DFT results

Calculations on an O atom (bonded to 1 In, 2 Ga and 1 Zn; 3.15 Å from the defect) at an O vacancy holding two H (charge +2; as one H on metal and a hydroxyl; the missing O was bonded to 1 Ga and 3 Zn; nearest metals Zn at 1.8 Å, Zn at 1.9 Å, Zn at 2.1 Å, Ga at 2.4 Å and In at 3.4 Å) in amorphous multicomponent oxide with In, Ga and Zn cations in a mole ratio of 1:2:1 with r2SCAN meta-GGA (remark: such values missed their lab check; a learned potential made the glass) yield a C_Q (e²qQ/h) of ¹⁷O of 1.43 MHz and an EFG tensor asymmetry of 0.12.
Calculations on gaseous GaH2I (name: dihydridoiodogallium) with CCSD(T)//ωB97X-D3(BJ) yield a vertical ionization potential of 9.60 eV.
With HSE06 (partly with r2SCAN force constants) + T-matrix and Boltzmann transport, we obtain for Mn on C's site in β-SiC (charge +2, 3 unpaired electrons, Mn relaxed off the site, like an interstitial beside a vacancy, no free-carrier scattering, 1e20 defects/cm³) (remark: the same calculation in r2SCAN missed its lab check on dopants that give free carriers; the defect's scattering is probably a little low; leaves out scattering by the defect's spin or reorientation; may not be converged in the phonon mesh; from a small supercell, whose images affect the defect strongly) a lattice thermal conductivity at 300 K with defect scattering from force-constant changes only of 207 W m-1 K-1.
With HSE06 on r2SCAN geometries, we obtain for an In atom (with a share of the trapped electrons; neighbours O at 2.12, 2.14 and 2.18 Å; nearest metal In at 2.90 Å; 3.11 Å from the defect) at interstitial H (charge -1; as a hydroxyl; nearest metals Ga at 2.5 Å, Ga at 2.6 Å, Zn at 2.6 Å, In at 2.7 Å and Ga at 2.8 Å) in amorphous InGaZnO4 (cooled at 270 K/ps) (remark: such values missed their lab check, which had only other elements; a learned potential made the glass; it may ionize in a larger cell; metals trap two of the electrons, and in HSE06 such forms are almost never as stable as charge +1; includes a lasting rearrangement of the glass) a ¹¹⁵In quadrupolar coupling constant C_Q of -293 MHz and an EFG tensor asymmetry of 0.16.
With PBEsol on HSE06 geometries, we obtain for the F-P pair (F(i)–P(Si)) in α-quartz silica (P3_221, #154) (charge +1, spin 1/2, about C1 symmetry, nucleus: O with 2 Si at 1.63 to 1.65 Å, 2.18 Å from the atom with the most spin) (remark: HSE06, which gave the structure, may spread the hole too far) a ¹⁷O Fermi contact term of -49.9 MHz, an anisotropic part b of the ¹⁷O hyperfine interaction (A∥ = a_iso + 2b) of -37.6 MHz, an eQV_zz/h at the ¹⁷O nucleus of -3.75 MHz and a site spin magnetisation (Voronoi-cell integration) of 0.232 electrons.
With r2SCAN meta-GGA, we obtain for monoclinic P21/c Hf0.5Zr0.5O2 with 3.12% anion-site N doping and 1.56% of O sites vacant for charge compensation (polar-phase (001) in-plane lattice, ε∥ = 0%, this phase in its lowest-energy epitaxial orientation, single quasirandom Hf16Zr16O61N2 supercell) (remark: not checked against measurements) a theoretical band gap (counting any defect levels) of 4.02 eV.
With harmonic transition-state theory on r2SCAN+rVV10//rev-vdW-DF2, we obtain for the surface reaction N2H4* → NH2NH* + H* over Ru(0001) in the presence of 1.9 adsorbed acac groups per nm² (1.59 nm² cell, acac: acetylacetonate) (remark: the same calculation in rev-vdW-DF2 missed its lab check on clean surfaces' barriers; the barrier may be far too high, as the path may not begin at the reactant's lowest pose) a log10 of the rate constant of the forward reaction in s⁻¹ at 200 °C of -0.7, a log10 of the rate constant of the forward reaction in s⁻¹ at 300 °C of 1.9, a log10 of the rate constant of the forward reaction in s⁻¹ at 400 °C of 3.7 and a log10(k_rev/s⁻¹) at 300 °C, per site at unit coverages of 1.0.
Calculations on the aqueous cleavage of the Ge-O bond of GeCl2(OH)-OGeH3 (a cluster model of GeO2) by HCl (3 further explicit waters, etchant at 1 mol/L, its parts already together, associative path) with ωB97M-V/C-PCM//B3LYP-D4 (remark: this method missed its lab check) yield an activation free energy at 25 °C (largest rise from the reactants or any earlier minimum) of 34.0 kJ mol⁻¹ and a log10 k (Eyring, per bond, k in s⁻¹, 25 °C, 1 M preassociated etchant) of 6.8.
With RPBE-D3//r2SCAN+rVV10, we obtain for N2O/Si(100)-(2×1)-F (one F bonded to each dimer atom) (adsorbed without dissociation, 0.85/nm²) (remark: not checked against measurements; at best metastable, as a reacted form is lower in r2SCAN+rVV10) an adsorption energy (negative if bound) of -0.23 eV.
With r2SCAN+rVV10, we obtain for polar orthorhombic (Pca21) ZrO2 with Gd on 3.12% of the cation sites and F on 1.56% of the anion sites (stress-free, one quasi-random Zr31GdO63F cell, uniform polarization reversal with the polar and spacer layers swapping roles) (remark: 4f levels left out) a cell volume per cation at the saddle point of 34.27 Å^3 and a theoretical band gap (at the transition state) of 4.65 eV.
With transition-state theory on r2SCAN+rVV10 (no better than guessing on published processes), we obtain for the initial uptake of RuO4 after the inhibitor iodoethane (100 Pa; a full layer wherever it stays) on bare Ru(0001) vs. a-SiO2 (4.1 OH/nm²) (p_precursor = 10 Pa) (remark: this method missed its lab check on sticking probabilities; first steps on ideal surfaces, not a film's selectivity; one patch of a glass that a learned potential made; the limits are for a further step that takes 1 s or no time; the slab has a lower form; this approach missed its lab check on selectivity; uptake on Ru(0001) may be too high) a lower bound on the base-10 logarithm of the uptake rate on Ru(0001) relative to SiO2 at 150 °C of 11.3, a lower bound on the base-10 logarithm of the uptake rate on Ru(0001) relative to SiO2 at 250 °C of 10.0, a lower bound on the base-10 logarithm of the uptake rate on Ru(0001) relative to SiO2 at 350 °C of 9.1, an upper bound on log10 of the uptake-rate ratio, Ru(0001) to SiO2, at 150 °C of 23.4, an upper bound on log10 of the uptake-rate ratio, Ru(0001) to SiO2, at 250 °C of 22.0 and an upper bound on log10 of the uptake-rate ratio, Ru(0001) to SiO2, at 350 °C of 21.1.
Calculations on YRu2Ge2 (I4/mmm, #139) (structure optimized with r2SCAN) with r2SCAN + SOC + Boltzmann transport with a constant relaxation time (remark: the same calculation in r2SCAN missed its lab check on Hall coefficients for a constant mean free path) yield an ordinary Hall coefficient for B ∥ a and ωcτ ≪ 1 at 295 K (RH < 0 for electrons) of 3.29 ×10⁻¹⁰ m³/C, an ordinary Hall coefficient R0 in the low-field limit (T = 295 K, H ∥ c, negative for electrons) of 0.182 ×10⁻¹⁰ m³/C and a direction-averaged initial slope dρ_H/dB of the ordinary Hall resistivity at 295 K (negative if electron-like) of 2.25 ×10⁻¹⁰ m³/C.
With transition-state theory on HSE06-D3(BJ)//r2SCAN+rVV10 with a ωB97M-V cluster correction, we obtain for the reaction Si2H6(g) → SiH3* + SiH3* (dissociative adsorption; SiH3 goes to the Ge atom and SiH3 to the Si atom) at two bonded surface atoms (bare Si and bare Ge) on otherwise hydrogen-terminated Si(110) surface (slab model with a 1.25 nm² lateral cell) (remark: r2SCAN+rVV10 missed its lab check on barriers) a log10(k/s⁻¹) from the adsorbed state at 800 °C of 8.8 and a log10(k/s⁻¹) from the adsorbed state at 1000 °C of 9.3.
With ωB97M-V//r2SCAN+rVV10, we obtain for the reaction [C2H3O2]* + Hf(NEtMe)4 → NEtMe* + [C2H3O2]Hf(NEtMe)3* (Hf(NEtMe)4 = tetrakis(ethylmethylamido)hafnium) at a full inhibitor layer of acetic acid (bound by AcOH + OH* → C2H3O2* + H2O; 6.7 per nm²), less one molecule per cell, on non-crystalline HfO2 with 6.7 surface OH groups per square nanometer (1.19 nm² of surface per supercell) (remark: not checked against measurements; an unconfirmed saddle; one patch of a glass that a learned potential made) an apparent barrier (transition state vs. separated reactants) of 0.70 eV.
With optB88-vdW//rev-vdW-DF2, we obtain for CH3O adsorbed on Mo(110) precovered with 2.3 (Cp) per nm² (1.75 nm² cell) (remark: the same calculation in rev-vdW-DF2 missed its lab check on clean surfaces) an E_form (ref. CH4(g), H2O(g), H2(g)) of -0.52 eV.
With HSE06 on r2SCAN geometries, we obtain for an O atom (bonded to 1 In, 1 Ga and 2 Zn; 3.90 Å from the defect) at an O vacancy holding two H (charge +2; as one H on metal and a hydroxyl; the missing O was bonded to 1 In and 2 Ga; nearest metals Ga at 2.0 Å, In at 2.0 Å, Ga at 2.5 Å, Zn at 3.5 Å and Ga at 3.5 Å) in amorphous multicomponent oxide with In, Ga and Zn cations in a mole ratio of 2:3:1 (remark: such values missed their lab check; a learned potential made the glass) a C_Q (e²qQ/h) of ¹⁷O of 2.82 MHz.